Computed values

[ωB97M-V/SMD//B3LYP-D4 with no outer waters] [Sc(C2O4)2(H2O)3]− in water, pentagonal bipyramidal, singlet, ligand bound by 4 carboxyl O; ligand, in any protonation state: oxalate: intrinsic atomic orbital charge on Sc = 1.40 e, mean intrinsic atomic orbital charge per oxalate ligand = -1.46 e, mean intrinsic atomic orbital charge per water ligand = 0.17 e, intrinsic atomic orbital charge on the most positive H = 0.440 e